Computed values

ordered Ga<sub>0.75</sub>Al<sub>0.25</sub>As (#25), aluminum-site zinc (Zn<sub>Al</sub>), 1 out of 4 by DFT (LDA) (remark: doubtful: it includes the strain energy of another functional's geometry) => substitutional energy 0.98 eV
ZrTiPd<sub>2</sub>Si<sub>4</sub> (#6) by DFT-PBEsol => unit-cell parameter a 4.842 Å, unit-cell parameter b 3.736 Å, c-axis lattice parameter 6.727 Å